DFT results

PbLa₂GeMo₂O₁₂ (space group C2/c, No. 15), temperature: 300 by Boltzmann equation in PET-MAD, on a structure that the potential relaxed and DFT didn't → mean lattice thermal conductivity at 300 K by the Boltzmann equation in a learned potential 1.00 W/(m K), lattice thermal conductivity in its best direction at 300 K by the Boltzmann equation in a learned potential 1.06 W/(m K), lattice thermal conductivity in its worst direction at 300 K by the Boltzmann equation in a learned potential 0.94 W/(m K), ratio of the best direction's lattice thermal conductivity to the worst's at 300 K by the Boltzmann equation in a learned potential 1.12, mean lattice thermal conductivity with one isotope of each element at 300 K by the Boltzmann equation in a learned potential 1.00 W/(m K), mean width of the phonons, as a share of their frequency, at 300 K by the Boltzmann equation in a learned potential 5.50 %
TiGeTe (space group P4/nmm, No. 129) by r²SCAN+rVV10 → calculated band gap 0.00 eV
Ga₂Se₅ (space group Pnnm, No. 58) by r²SCANh → electronic permittivity 8.36, lowest optical vibration at Γ -107 cm⁻¹, highest vibration at Γ, with the longitudinal shift 300 cm⁻¹
CuC₅O₂N₂H₃Br (space group Pmc2₁, No. 26) by DFT (r2SCAN) → width of the clear window above the lowest plasmon 1.96 eV, width of the hyperbolic range of photon energy 0.66 eV, chroma C* 3, lightness L* 40, redness a* 1, yellowness b* 3
Tc₄ZrSc (space group P6₃mc, No. 186), spin-orbit: if heavy by r²SCAN with the coupling to phonons → Sommerfeld coefficient γ in r2SCAN, with any correction for spin-orbit coupling 28.18 mJ/(mol K²)
ZrBe₂Sr₄Si₃O₁₄ (space group Cm, No. 8) by DFT (r2SCAN) → formation energy -3.21 eV per atom
Ta₂HfBa₃S₉(101̄2) surface (space group P6₃/mmc, No. 194) by DFT (r2SCAN) (remark: perhaps lowered by a distortion) → surface energy 0.64 J/m²
KBa3Bi2In2O12 (space group R-3m) by DFT (r2SCAN) → spin polarisation of the current, negative for the minority spin -58 %, lowest plasma frequency of any direction 0.70 eV, highest plasma frequency of any direction 1.39 eV, resistivity times mean free path 93.4 10⁻¹⁶ Ω m², resistivity times mean free path, along the best axis 67.6 10⁻¹⁶ Ω m², resistivity times mean free path, along the worst axis 392.4 10⁻¹⁶ Ω m²
ZrSc₂N₃ (space group Immm, No. 71) by r²SCAN+rVV10 → shear modulus 179 GPa, Young's modulus 429 GPa
sodium iodate (NaIO₃) (space group R3c, No. 161) by a fit to the RPA's screening (on r²SCAN's bands) → inverse range of the screening 1.28 Å⁻¹
barium digermanate (BaGe₂O₅) (space group Cmce, No. 64) by DFT (r2SCAN) → lattice thermal conductivity along a at 300 K by the Boltzmann equation in r2SCAN 6.52 W/(m K), lattice thermal conductivity along b at 300 K by the Boltzmann equation in r2SCAN 5.25 W/(m K), lattice thermal conductivity along c at 300 K by the Boltzmann equation in r2SCAN 2.41 W/(m K), free path beyond which half of the heat is carried at 300 K by the Boltzmann equation in r2SCAN 37.6 nm, mean lattice thermal conductivity with one isotope of each element at 300 K by the Boltzmann equation in r2SCAN 4.76 W/(m K), share of the heat-carrying phonons' scattering that is by four-phonon collisions at 300 K by the Boltzmann equation in r2SCAN 5.0 %
Li3CaSi8 (space group P-3m1) by DFT (r2SCAN) → formation energy -0.06 eV per atom